Computed values

We ran r²SCAN+rVV10 with independent particles and r²SCAN+rVV10's gap, at long wavelengths on Na₄HgP₂ in R3̄m, #166 and found that its long-wavelength birefringence in the independent-particle approximation is 0.880 and its zero-frequency IPA refractive index n(0) is 2.52.
When 2H-CuAlO₂ is calculated with r²SCAN+rVV10 with independent particles and HSE06's gap, at long wavelengths, the long-wavelength birefringence in the independent-particle approximation is 0.290 and the zero-frequency IPA refractive index n(0) is 2.15.
We ran r²SCAN with independent particles and HSE06's gap, at long wavelengths on Nb₃O₇F in Cmm2, #35 and found that its long-wavelength birefringence in the independent-particle approximation is 0.115 and its zero-frequency IPA refractive index n(0) is 2.10.
When Li₂BaS₂ in I4/mmm, #139 is calculated with r²SCAN+rVV10 with independent particles and HSE06's gap, at long wavelengths, the long-wavelength birefringence in the independent-particle approximation is 0.007 and the zero-frequency IPA refractive index n(0) is 2.15.
When tetragonal SnF₂ is calculated with r²SCAN+rVV10 with independent particles and HSE06's gap, at long wavelengths, the long-wavelength birefringence in the independent-particle approximation is 0.026 and the zero-frequency IPA refractive index n(0) is 1.85.
We ran r²SCAN with independent particles and HSE06's gap, at long wavelengths on Cu₂ZnSiS₄ in Pmn2₁, #31 and found that its long-wavelength birefringence in the independent-particle approximation is 0.074 and its zero-frequency IPA refractive index n(0) is 2.49.
When InNbO3 in I41md is calculated with r²SCAN with independent particles and HSE06's gap, at long wavelengths, the long-wavelength birefringence in the independent-particle approximation is 0.280 and the zero-frequency IPA refractive index n(0) is 3.11.
We ran r²SCAN with independent particles and r²SCAN's gap, at long wavelengths on SrAsH in R3m, #160 and found that its long-wavelength birefringence in the independent-particle approximation is 0.074 and its zero-frequency IPA refractive index n(0) is 2.57.
When Ba₁₅Be₄O₁₂Te₇ in P3̄m1, #164 is calculated with r²SCAN with independent particles and HSE06's gap, at long wavelengths, the long-wavelength birefringence in the independent-particle approximation is 0.165 and the zero-frequency IPA refractive index n(0) is 2.08.
When K₃CuAu₂As₂ in C2/m, #12 is calculated with r²SCAN+rVV10 with independent particles and HSE06's gap, at long wavelengths, the long-wavelength birefringence in the independent-particle approximation is 0.386 and the zero-frequency IPA refractive index n(0) is 2.91.
When Li₂B₂S₅ in Cmcm, #63 is calculated with r²SCAN+rVV10 with independent particles and HSE06's gap, at long wavelengths, the long-wavelength birefringence in the independent-particle approximation is 0.420 and the zero-frequency IPA refractive index n(0) is 2.09.
We ran r²SCAN with independent particles and HSE06's gap, at long wavelengths on AsCl₅ in Pmmn, #59 and found that its long-wavelength birefringence in the independent-particle approximation is 0.091 and its zero-frequency IPA refractive index n(0) is 1.78.